When rhombohedral Ga3Ir4Mn (R-3m) is calculated with r2SCAN, the volume is 13.9 Å³/atom.
When monoclinic Fe23O32 (Cm) is calculated with r²SCAN+U, the volume is 10.9 Å³/atom.
When triclinic sodium tetratungstate (P-1) is calculated with r2SCAN, the formation energy is -2.26 eV/atom.
When MgC (P-3m1) is calculated with r²SCAN+rVV10, the theoretical band gap is 0.00 eV.
When trigonal K4SeSCO3 (P3m1) is calculated with r2SCAN, the magnetic moment is 0.00 μB/atom.
When MgRu2O6 (Pbcn) is calculated with r²SCAN+rVV10, the shear modulus is 89 GPa and the Young's modulus is 227 GPa.
We ran r2SCAN on monoclinic HfGa2O5 (P2/m) and found that its formation energy is -2.69 eV/atom.
We ran PBEsol on rhombohedral Ru2Co15Lu2 (R-3m) and found that its magnetic moment is 1.21 μB/atom.
When the (001) surface of As2TeS2 (Cmc21) is calculated with r²SCAN+rVV10 (remark: may be polar), the surface energy is 0.26 J/m2.
We ran r2SCAN on orthorhombic CuFeO5As (Pnma) and found that its largest atomic moment is 3.69 μB, its magnetisation is 0.00 T and its lead of parallel spins over the best other order is -93 meV per magnetic atom.
We ran HSE06 on Mg2Zr5O12 (P-1) and found that its theoretical band gap is 5.70 eV.
When rhombohedral VMnMg2O4 (R-3m) is calculated with r²SCAN+U, the largest atomic moment is 4.24 μB, the magnetisation is 0.00 T and the lead of parallel spins over the best other order is -134 meV per magnetic atom.
When the (031) surface of FeWBr3Cl3 (Pmma) is calculated with r²SCAN+U+rVV10 (remark: perhaps lowered by a distortion), the surface energy is 0.12 J/m2.
We ran r²SCAN+U on orthorhombic Cu2La3O7 (Cmcm) and found that its magnetic moment is 0.00 μB/atom.
When triclinic NbTa2O8 (P-1) is calculated with r2SCAN, the mean voltage with Li down to 0.05 V is 0.99 V, the capacity for Li down to 0.05 V is 736 mAh/g and the change of volume with Li down to 0.05 V is 83 %.
When monoclinic AgCoAs (P21/c) is calculated with r²SCAN+rVV10, the states at Fermi level is 0.34 per eV per atom.
When orthorhombic CoZnAg2S3 (Ima2) is calculated with r²SCAN+rVV10, the density is 5.83 g/cm³, the energy above competing phases is 88 meV/atom, the cohesive energy is 3.60 eV/atom and the states at Fermi level is 0.07 per eV per atom.
We ran HSE06+D3 on orthorhombic SnFeSe3 (C222) and found that its largest atomic moment is 3.43 μB, its magnetisation is 0.00 T and its lead of parallel spins over the best other order is -100 meV per magnetic atom.
We ran r²SCAN+D4 on rhombohedral bismuth zinc titanate (R3) and found that its volume is 12.6 Å³/atom.
When hexagonal Bi3EuBa2Li3 (P63/mcm) is calculated with HSE06, the theoretical band gap is 0.81 eV.
We ran r2SCAN on orthorhombic Pr2Cd6O10 (Cmc21) (remark: 4f moments left out) and found that its magnetic moment is 0.00 μB/atom.
When hexagonal GaCo3V3Ge2 (P-62m) is calculated with r2SCAN, the shear modulus is 71 GPa and the Young's modulus is 187 GPa.
When tetragonal Ga4NiCo2 (I4/mmm) is calculated with r2SCAN, the volume is 13.1 Å³/atom.
When Ca4TiO2S4 (I4/mmm) (no spin) is calculated with r2SCAN, the formation energy is -2.64 eV/atom.
We ran r2SCAN on orthorhombic lithium nitridoferrate(III) (Pmna) and found that its density is 3.17 g/cm³ and its cohesive energy is 3.70 eV/atom.
When tetragonal Sr2N2S (P42/mmc) is calculated with r2SCAN, the density is 3.83 g/cm³, the energy above competing phases is 24 meV/atom and the cohesive energy is 4.58 eV/atom.
We ran r2SCAN on monoclinic Al6Co5FeAs2 (Cm) and found that its volume is 14.1 Å³/atom.
We ran r²SCAN+D3 on tetragonal Co2Nb(001) (I4/mmm) and found that its work function is 4.44 eV.
When SrYPd2Bi3 (P-4m2) is calculated with r2SCAN, the theoretical band gap is 0.00 eV.
When tetragonal VLuGe (I4/mmm) (temperature: 300) is calculated with Boltzmann equation in PET-OMat, on a structure that the potential relaxed and DFT didn't (remark: without scattering by electrons or spins; metallic, and in good metals electrons carry most of the heat; the lattice part leaves out scattering by electrons, so may be too high), the lattice thermal conductivity along b at 300 K by the Boltzmann equation in a learned potential is 6.37 W/(m K) and the lattice thermal conductivity along c at 300 K by the Boltzmann equation in a learned potential is 4.55 W/(m K).
We ran r²SCAN+rVV10 on AuGe2SiAs3 (R3m) and found that its density is 6.30 g/cm³, its cohesive energy is 3.63 eV/atom and its states at Fermi level is 0.222 per eV per atom.
When V2SF4 (P4/nmm) is calculated with r2SCAN, the shear modulus is 16 GPa and the Young's modulus is 40 GPa.